Simulation summary

crystal & space group & case & method & remark & mean in-plane normal stress in the tension-positive convention [GPa] \\
\hline
monoclinic hafnia & - & +3% (001) biaxial strain, out-of-plane dimension fixed & DFT-PBEsol & - & 14.32 \\
RuNi & R-3m & +0.8% biaxial strain in the (0001) plane & DFT (LDA) & doubtful & 4.939 \\